DFT results

Task: estimate the r2SCAN molecular dynamics result for the recoil ejection of AlF from the surface of aluminum (110) (clean starting surface, added fluorine coverage 8.9 nm⁻²) (outward-normal kick to the whole AlF group incl. shared ligands, 7 Al-Al and 1 F-Al bonds to the surface, Al 4.31 Å below the highest atom, 0.90 nm² cell, 0 K, single trajectory at 6.032 eV recoil).
Answer: potential energy gained by the system at time 10.34 fs 1.01 eV, potential energy gained by the system at time 25.31 fs 2.38 eV, potential energy gained by the system at time 43.96 fs 3.05 eV, potential energy gained by the system at time 69.39 fs 3.43 eV, potential energy gained by the system at time 102.06 fs 3.75 eV and potential energy gained by the system at time 144.56 fs 3.91 eV